DFT results

zinc blende gallium antimonide [F-43m], Sb-site vacancy next to Sb-site Si, charge 0, C1 symmetry | HSE06 at r2SCAN's lattice | average Si–Ga bond length (4 bonds of the defect Si, 64-site supercell, single k-point) 2.430 Å
tausonite (strontium titanate), O-site Se | DD-RSH-CAM | r_min(Se–O), charge state q = +4 1.77 Å | off-center displacement of Se (charge state +4) 1.14 Å | r_min(Se–O), charge state q = +2 1.82 Å | off-center displacement of Se (charge state +2) 0.12 Å | r_min(Se–Ti), charge state q = 0 2.32 Å | off-center displacement of Se (charge state 0) 0.22 Å
O vacancy plus N close to the interface between Al2O3 and the (0001) face of GaN, 1.1 Å into the amorphous Al2O3 from interface 2, the N face, (000-1), of GaN against Al2O3 | HSE06 hybrid DFT (remark: one site in one model; shallow levels aren't counted) | stable charge state at the VBM of GaN 1 e | equilibrium charge state with E_F at the conduction band edge of GaN -1 e
diamond cubic Si [Fd-3m], As on Si's site next to interstitial N, net spin 0 μB at charge +2 and 1 μB at charge +1 | DD-r2SCAN (remark: one charge is never the lowest (negative U); the pair isn't bound at some charges; such barriers missed their lab check, and real ones can be far lower) | classical activation energy for hole capture at charge +1, from the CC diagram 0.00 eV | Marcus barrier for hole capture in charge state +1 0.00 eV
amorphous Ga-Zn oxide (Ga:Zn = 1:5), Zn atom (neighbours O at 1.94, 2.03, 2.05 and 2.18 Å; nearest metal Zn at 2.94 Å; 5.17 Å from the defect) at an O vacancy holding one H (charge 0; as H on metal; the missing O was bonded to 2 Ga and 1 Zn; nearest metals Ga at 1.8 Å, Ga at 1.8 Å, Zn at 1.9 Å, Zn at 3.3 Å and Zn at 3.4 Å) | HSE06 on r2SCAN geometries (remark: not checked against measurements; a learned potential made the glass; it may ionize in a larger cell; the isotropic part lacks core polarization; this form is never the stable one in HSE06) | ⁶⁷Zn isotropic hf coupling 9.7 MHz | ⁶⁷Zn hyperfine coupling A_xx (smallest-magnitude principal value) 9.0 MHz | zinc-67 principal hyperfine parameter A of intermediate magnitude 9.1 MHz | largest-magnitude principal value of the ⁶⁷Zn hyperfine tensor 10.8 MHz
the gas-phase protolysis GaFI2 + HI → GaI3 + HF | ωB97M-V//ωB97X-D3(BJ) | ΔH_rxn at 298 K -38.0 kJ/mol | reaction Gibbs free energy (T = 100 °C, p = 1 bar) -31.3 kJ/mol | reaction Gibbs free energy (T = 200 °C, p = 1 bar) -29.0 kJ/mol | reaction Gibbs free energy (T = 300 °C, p = 1 bar) -26.7 kJ/mol | reaction Gibbs free energy (T = 400 °C, p = 1 bar) -24.4 kJ/mol
2H-MoS2 (P63/mmc) with Ge on 2.08% of the S sites (7.7×10²⁰ cm⁻³), bulk layered crystal, periodic array of neutral dopants, at the undoped r2SCAN+rVV10 lattice, no spin-orbit coupling | LAK on r2SCAN+rVV10 geometries (remark: not checked against measurements; the valence band edge is ill-defined) | ΔE on doping of the lowest split VBM level -0.230 eV | weight of the lowest split VBM level in the spectral function 41 % | energy shift upon doping of the second-lowest component of the split valence band maximum 0.308 eV | spectral weight carried by the second-lowest component of the split valence band maximum 55 %
the reaction Al(CH3CH(CH2)CH3)(Cp)* → Al(Cp)* + CH3CH(CH2)CH3* on Al-terminated NiAl(100) | RPBE//rev-vdW-DF2 (remark: this method puts whole depositions too far uphill; an adsorbate's ring lies on the surface, and has nearly left its metal) | reaction energy with each species adsorbed separately -0.19 eV
palladium monosilicide [Pnma], freestanding (001) thin film (t = 1.23 nm), 16 atomic layers, both faces Si-terminated and cut 0.73 Å above the next Pd layer | PBEsol on rescaled r2SCAN geometries | DOS at E_F 0.535 states/(eV atom)
post-reaction complex of the gas-phase protolysis AlH2F + H2 → AlH3 + HF, singlet | ωB97X-D3(BJ) | interatomic distance R(Al-F) for the bond cleaved during the reaction 2.13 Å | Al-F Mayer bond order (bond broken by the reaction) 0.28 | scissile H–H bond distance 2.28 Å | Mayer bond order of the H-H bond cleaved in the reaction 0.00 | distance between the Al and H atoms that become bonded in the reaction 1.61 Å | MBO of the Al–H bond that forms in the reaction 0.93
cluster of 5 tin atoms on the tungsten (110) surface with half a monolayer of oxygen ordered (2×1) in threefold hollow sites, lowest form found, unreacted with the surface | RPBE (remark: the same calculation in r2SCAN+rVV10 missed its lab check; a larger cell may hold a lower, longer shape; the flat form isn't level) | binding energy of one atom to the rest of the adsorbed cluster, relative to an isolated adatom (positive if bound) 0.00 eV
amorphous SiO2 film surface carrying 4.1 fluorine atoms per nm², etch step (*O)3SiF + H(g) → (*O)2SiHF + *O• (H• breaking the Si-O back bond, from the Si side), at a site where one Si atom starts bonded to F at 1.56, O at 1.61, O at 1.62, O at 1.63 Å, 1.45 nm² cell | HSE06-D3(BJ)//r2SCAN+rVV10 with a ωB97M-V cluster correction (remark: r2SCAN+rVV10 missed its lab check on barriers; one patch of a glass that a learned potential made; one site of one small amorphous model; semilocal DFT tends to lower or remove radicals' barriers; the surface is metastable, as it has a lower form) | intrinsic barrier from the adsorbed state 2.72 eV | energy of the transition state relative to the isolated reactants 2.74 eV | reverse activation energy 1.70 eV | overall barrier height, max(E_j − E_i) for state j after state i 2.74 eV
(10-10) face of beta-Si3N4 carrying 4.5 NH2 sites and 4.5 NH sites per nm², band of the Hf-Cl stretch of Cl bonded to Hf (mixed with the wag of NH2 bonded to Si; the higher in wavenumber of 2 such; 2 modes per cell) at the reacting site after the step N-H* + HfCl4 → N-HfCl3* + HCl, 1.3 nm² cell | rev-vdW-DF2 (remark: such values missed their lab check in r2SCAN+rVV10; the product may have lower forms; less sure, as it couples to atoms that were held) | harmonic vibrational frequency (intensity-weighted average) 374 cm⁻¹
α-Al2O3 [R-3c], Ta on Al's site, charge +1, spin 1/2, about C1 symmetry, nucleus: Al with 6 O at 1.84 to 1.99 Å, 3.54 Å from the atom with the most spin | PBEsol on HSE06 geometries (remark: the isotropic part lacks core polarization) | ²⁷Al Fermi contact coupling A_iso 31.3 MHz | ²⁷Al dipolar hyperfine coupling b (A_∥ = a_iso + 2b) 1.84 MHz
amorphous In-Ga-O with In:Ga = 1:5, In atom (bonded to 5 O; 3.87 Å from the defect) at an O vacancy holding two H (charge +2; as one H on metal and a hydroxyl; the missing O was bonded to 3 Ga; nearest metals Ga at 1.9 Å, Ga at 2.2 Å, Ga at 2.3 Å, In at 3.5 Å and Ga at 3.7 Å) | r2SCAN meta-GGA (remark: not checked against measurements; a learned potential made the glass; without the cell's charged background, about 0.2 eV higher per unit of positive charge; with the core hole its sign may differ) | initial-state indium 1s core-electron binding energy minus its mean value in the film without defects 0.28 eV | In 1s BE shift (initial state only, same atom, defective minus pristine) 0.11 eV
W(CH3)* on CH-precovered Si-terminated t-WSi2(112) (4.8 CH per nm²), 1.24 nm² cell | rev-vdW-DF2 (remark: the surface itself rearranges) | q_Bader(ads) 0.09 e | ΔΦ_ads 0.11 eV | highest harmonic vibrational frequency of the adsorbate 2995 cm⁻¹